Simulation summary

We ran mBJ on Be8CoIrAl2 [P-4m2] and found that its photon energy at which the absorption coefficient reaches 10 μm⁻¹ is 1.087 eV, its reflectance at 589 nm is 48.91 %, its n(589 nm) is 4.453, its extinction coefficient k at 589 nm is 2.264, its n(193 nm) is 1.952 and its extinction coefficient k at 193 nm is 2.607.

When NpCl3 [P63/m] (uniaxially strained by +1% along [0001]) is calculated with HSE06, the photon energy at which the absorption coefficient reaches 10 μm⁻¹ is 3.306 eV, the reflectance at 589 nm is 15.35 %, the n(589 nm) is 2.289, the extinction coefficient k at 589 nm is 0.000, the n(193 nm) is 2.276 and the extinction coefficient k at 193 nm is 0.315.

When Sr2SnO4 [P42/ncm] (-0.5% uniaxial strain along [001]) is calculated with PBEsol, the photon energy at which the absorption coefficient reaches 10 μm⁻¹ is 4.045 eV, the reflectance at 589 nm is 12.56 %, the n(589 nm) is 2.098, the extinction coefficient k at 589 nm is 0.000, the n(193 nm) is 2.304 and the extinction coefficient k at 193 nm is 0.926.

We ran r²SCAN on YGeTaO6 [P312] and found that its photon energy at which the absorption coefficient reaches 10 μm⁻¹ is 4.693 eV, its reflectance at 589 nm is 12.58 %, its n(589 nm) is 2.099, its extinction coefficient k at 589 nm is 0.000, its n(193 nm) is 2.051 and its extinction coefficient k at 193 nm is 0.753.

We ran PBEsol on TlSrF3 [Pm-3m] and found that its photon energy at which the absorption coefficient reaches 10 μm⁻¹ is 4.604 eV, its reflectance at 589 nm is 7.734 %, its n(589 nm) is 1.770, its extinction coefficient k at 589 nm is 0.000, its n(193 nm) is 1.672 and its extinction coefficient k at 193 nm is 0.924.

When zincblende SnTe is calculated with r²SCAN, the photon energy at which the absorption coefficient reaches 10 μm⁻¹ is 1.001 eV, the reflectance at 589 nm is 30.24 %, the n(589 nm) is 3.041, the extinction coefficient k at 589 nm is 1.052, the n(193 nm) is 0.834 and the extinction coefficient k at 193 nm is 1.694. Experimentally, SnTe (rock salt, Fm-3m) has a refractive index of 6.5 (300 K).

When TiPtO4 [C2/m] is calculated with r2SCAN+D3(BJ), the photon energy at which the absorption coefficient reaches 10 μm⁻¹ is 2.578 eV, the reflectance at 589 nm is 25.17 %, the n(589 nm) is 3.011, the extinction coefficient k at 589 nm is 0.073, the n(193 nm) is 2.135 and the extinction coefficient k at 193 nm is 1.699.

When VCoNiSi3 [R3m] (+2.25% uniaxial strain along [1-100]) is calculated with mBJ, the photon energy at which the absorption coefficient reaches 10 μm⁻¹ is 1.087 eV, the reflectance at 589 nm is 52.70 %, the n(589 nm) is 4.891, the extinction coefficient k at 589 nm is 2.580, the n(193 nm) is 1.601 and the extinction coefficient k at 193 nm is 2.592.

We ran PBEsol on BaSc4O7 [Pmmn] and found that its photon energy at which the absorption coefficient reaches 10 μm⁻¹ is 4.699 eV, its reflectance at 589 nm is 12.89 %, its n(589 nm) is 2.120, its extinction coefficient k at 589 nm is 0.000, its n(193 nm) is 2.534 and its extinction coefficient k at 193 nm is 1.208.

We ran SCAN on BaHfAs2O8 [P-3m1] (with the lattice vectors of BaHfP2O8) (remark: doubtful: a control may not isolate what it is meant to, or may not be quite as described) and found that its photon energy at which the absorption coefficient reaches 10 μm⁻¹ is 6.109 eV, its reflectance at 589 nm is 8.634 %, its n(589 nm) is 1.832, its n(193 nm) is 2.529 and its extinction coefficient k at 193 nm is 0.493.

We ran PBEsol on Li2YLuS4 [I-4m2] and found that its photon energy at which the absorption coefficient reaches 10 μm⁻¹ is 2.879 eV, its reflectance at 589 nm is 23.99 %, its n(589 nm) is 2.920, its extinction coefficient k at 589 nm is 0.000, its n(193 nm) is 2.502 and its extinction coefficient k at 193 nm is 1.572.

When Cs3InF6 [I4/mmm] is calculated with HLE17, the photon energy at which the absorption coefficient reaches 10 μm⁻¹ is 7.462 eV, the reflectance at 589 nm is 3.084 %, the n(589 nm) is 1.426, the extinction coefficient k at 589 nm is 0.000, the n(193 nm) is 1.557 and the extinction coefficient k at 193 nm is 0.000.

When MgGeS3 [Pnma] is calculated with HSE06, the photon energy at which the absorption coefficient reaches 10 μm⁻¹ is 1.765 eV, the reflectance at 589 nm is 38.93 %, the n(589 nm) is 3.917, the extinction coefficient k at 589 nm is 1.215, the n(193 nm) is 2.550 and the extinction coefficient k at 193 nm is 1.993.

We ran LDA on K2LaYO4 [P2/m] and found that its photon energy at which the absorption coefficient reaches 10 μm⁻¹ is 4.213 eV, its reflectance at 589 nm is 11.89 %, its n(589 nm) is 2.053, its extinction coefficient k at 589 nm is 0.000, its n(193 nm) is 2.097 and its extinction coefficient k at 193 nm is 1.022.

When Ag3CuS2 [I41/a] is calculated with DD-r2SCANH, the photon energy at which the absorption coefficient reaches 10 μm⁻¹ is 2.599 eV, the reflectance at 589 nm is 28.91 %, the n(589 nm) is 3.316, the extinction coefficient k at 589 nm is 0.171, the n(193 nm) is 1.964 and the extinction coefficient k at 193 nm is 1.705.

When K3Ag3SbAs [R3m] (3 GPa) is calculated with HSE06, the photon energy at which the absorption coefficient reaches 10 μm⁻¹ is 2.229 eV, the reflectance at 589 nm is 30.41 %, the n(589 nm) is 3.419, the extinction coefficient k at 589 nm is 0.354, the n(193 nm) is 1.053 and the extinction coefficient k at 193 nm is 1.409.

We ran AK13 on Cu2InAlSe4 [Fmm2] and found that its photon energy at which the absorption coefficient reaches 10 μm⁻¹ is 1.895 eV, its reflectance at 589 nm is 23.02 %, its n(589 nm) is 2.697, its extinction coefficient k at 589 nm is 0.587, its n(193 nm) is 2.476 and its extinction coefficient k at 193 nm is 1.302.

When CsNa2Au3Sb2 [R-3m] is calculated with r²SCAN, the photon energy at which the absorption coefficient reaches 10 μm⁻¹ is 1.251 eV, the reflectance at 589 nm is 46.98 %, the n(589 nm) is 3.757, the extinction coefficient k at 589 nm is 2.390, the n(193 nm) is 1.218 and the extinction coefficient k at 193 nm is 1.249.

When CsTaF6 [R-3m] is calculated with r²SCAN, the photon energy at which the absorption coefficient reaches 10 μm⁻¹ is 7.255 eV, the reflectance at 589 nm is 4.366 %, the n(589 nm) is 1.528, the extinction coefficient k at 589 nm is 0.000, the n(193 nm) is 1.815 and the extinction coefficient k at 193 nm is 0.000.

We ran r2SCAN0 on AgYS2O8 [C2/m] and found that its photon energy at which the absorption coefficient reaches 10 μm⁻¹ is 8.691 eV, its reflectance at 589 nm is 4.845 %, its n(589 nm) is 1.565, its extinction coefficient k at 589 nm is 0.000, its n(193 nm) is 1.692 and its extinction coefficient k at 193 nm is 0.000.

We ran GW (G₀W₀@r2SCAN) on Na3Ag3As2 [R-3m] (with the lattice vectors of Na3Ag3Sb2) and found that its photon energy at which the absorption coefficient reaches 10 μm⁻¹ is 1.725 eV, its reflectance at 589 nm is 41.12 %, its n(589 nm) is 4.059, its extinction coefficient k at 589 nm is 1.408, its n(193 nm) is 1.013 and its extinction coefficient k at 193 nm is 1.551.

When SiSe2 [Ibam] is calculated with r2SCAN+D3(BJ) (remark: doubtful: it relaxed to a cell whose proportions differ from the given one's by over 8%), the photon energy at which the absorption coefficient reaches 10 μm⁻¹ is 3.464 eV, the reflectance at 589 nm is 18.25 %, the n(589 nm) is 2.491, the extinction coefficient k at 589 nm is 0.000, the n(193 nm) is 2.814 and the extinction coefficient k at 193 nm is 1.720.

When NaGaTe2 [P-4m2] (+1% biaxial (001) strain at constant perpendicular cell length) is calculated with r²SCAN, the photon energy at which the absorption coefficient reaches 10 μm⁻¹ is 2.633 eV, the reflectance at 589 nm is 23.14 %, the n(589 nm) is 2.845, the extinction coefficient k at 589 nm is 0.146, the n(193 nm) is 1.757 and the extinction coefficient k at 193 nm is 2.119.

We ran HSE12s on BaSF6 [C2] and found that its photon energy at which the absorption coefficient reaches 10 μm⁻¹ is 6.353 eV, its reflectance at 589 nm is 5.138 %, its n(589 nm) is 1.586, its extinction coefficient k at 589 nm is 0.000, its n(193 nm) is 2.416 and its extinction coefficient k at 193 nm is 0.318.

We ran r²SCAN on Li3N [Cmcm] and found that its photon energy at which the absorption coefficient reaches 10 μm⁻¹ is 3.087 eV, its reflectance at 589 nm is 16.57 %, its n(589 nm) is 2.373, its extinction coefficient k at 589 nm is 0.000, its n(193 nm) is 0.962 and its extinction coefficient k at 193 nm is 1.139. In experiments on Li3N (P6/mmm), the refractive index is 2.12 (at 589 nm, only one index listed).

When Li2LaYS4 [I-4m2] (with the lattice vectors of Li2YLuS4) is calculated with PBEsol, the photon energy at which the absorption coefficient reaches 10 μm⁻¹ is 2.579 eV, the reflectance at 589 nm is 26.34 %, the n(589 nm) is 3.105, the extinction coefficient k at 589 nm is 0.105, the n(193 nm) is 2.442 and the extinction coefficient k at 193 nm is 1.732.

When Ca2YSbO6 [Fm-3m] is calculated with HSE06, the photon energy at which the absorption coefficient reaches 10 μm⁻¹ is 6.711 eV, the reflectance at 589 nm is 8.614 %, the n(589 nm) is 1.831, the extinction coefficient k at 589 nm is 0.000, the n(193 nm) is 2.332 and the extinction coefficient k at 193 nm is 0.116.

We ran r²SCAN on Mg2ZrTiO6 [R3] ((11-20) in-plane biaxial strain of +1%) and found that its photon energy at which the absorption coefficient reaches 10 μm⁻¹ is 4.198 eV, its reflectance at 589 nm is 13.93 %, its n(589 nm) is 2.191, its extinction coefficient k at 589 nm is 0.000, its n(193 nm) is 2.299 and its extinction coefficient k at 193 nm is 1.111.

When KTlCa2Br6 [R3] (with the lattice vectors of KTlPb2Br6) is calculated with HSE06, the photon energy at which the absorption coefficient reaches 10 μm⁻¹ is 5.506 eV, the reflectance at 589 nm is 7.280 %, the n(589 nm) is 1.739, the extinction coefficient k at 589 nm is 0.000, the n(193 nm) is 2.093 and the extinction coefficient k at 193 nm is 0.702.

We ran HSE12s on cubic inverse perovskite Ca3GeO and found that its photon energy at which the absorption coefficient reaches 10 μm⁻¹ is 1.203 eV, its reflectance at 589 nm is 33.84 %, its n(589 nm) is 3.317, its extinction coefficient k at 589 nm is 1.191, its n(193 nm) is 1.162 and its extinction coefficient k at 193 nm is 1.473.

We ran OFR2 on Ba2MgSeO6 [Fm-3m] ((001) in-plane biaxial strain of +2.4%) and found that its photon energy at which the absorption coefficient reaches 10 μm⁻¹ is 5.416 eV, its reflectance at 589 nm is 14.46 %, its n(589 nm) is 2.199, its extinction coefficient k at 589 nm is 0.222, its n(193 nm) is 2.422 and its extinction coefficient k at 193 nm is 0.396.

We ran PBEsol on K3Cd2F7 [I4/mmm] (with the lattice vectors of K3Zn2F7) and found that its photon energy at which the absorption coefficient reaches 10 μm⁻¹ is 5.940 eV, its reflectance at 589 nm is 4.786 %, its n(589 nm) is 1.560, its extinction coefficient k at 589 nm is 0.000, its n(193 nm) is 1.796 and its extinction coefficient k at 193 nm is 0.288.